When TiSi2O6 (space group C2/c) is calculated with DFT-r2SCAN, the vibrational free energy (50 K) is 96 meV/atom, the vibrational free energy (100 K) is 95 meV/atom, the vibrational free energy (200 K) is 90 meV/atom, the vibrational free energy (298 K) is 78 meV/atom, the vibrational free energy (600 K) is 14 meV/atom and the vibrational free energy (1000 K) is -122 meV/atom.